Calculated properties

* regular network Si-O bond near the interface of a-SiO₂ with an a-Al₂O₃ overlayer, 0.4 Å into the amorphous Al2O3 from interface 1, total charge 0, reaction: Si-O + HF → Si-F + H-O: r²SCAN + harmonic transition-state theory (remark: one path at one site in one model; an end point may not be fully relaxed; only H's modes are counted, with one too many at the saddle; no tunnelling; not checked against measurements) KIE (k_H/k_D) of the forward reaction at 125 °C 0.8, KIE (k_H/k_D) of the forward reaction at 400 °C 0.9, KIE (k_H/k_D) of the reverse reaction at 125 °C 1.0, KIE (k_H/k_D) of the reverse reaction at 400 °C 1.0
* reaction Zr(CH3O)(MeCp)2(CH3)* → Zr(CH3O)(MeCp)2(CH2)* + H* on Al-terminated D023-ZrAl3(110): harmonic transition-state theory on RPBE//rev-vdW-DF2 lg(k_rev/s⁻¹) at 300 °C, site-normalised, unit coverages 2.4, log10 of the reactive sticking coefficient at 300 °C -16.6
* interstitial H close to the interface of Al₂O₃ on the In-terminated (001) surface of InAs, 2.1 Å into the InAs from interface 2, the lower cation-terminated (001) face of InAs against Al2O3, bonded to 1 As at charge +1, bonded to 1 In at charge -1: HSE06 hybrid DFT (remark: one site in one model; a charge may be bound only by the small cell; this method missed its lab check) isotropic In-115 hyperfine coupling constant of the atom with the largest spin density, charge state 0 1820.6 MHz
* HNMe2 adsorbed on GaAs(110), with one OH on each top Ga and one H on each top As, non-dissociative adsorption, θ = 0.74 nm⁻²: r²SCAN+rVV10 (remark: not checked against measurements; the surface is metastable, as it has a lower form; at best metastable, as a reacted form is lower in r2SCAN+rVV10; a bond of the surface opens) E_ads (negative for stable adsorption) -0.99 eV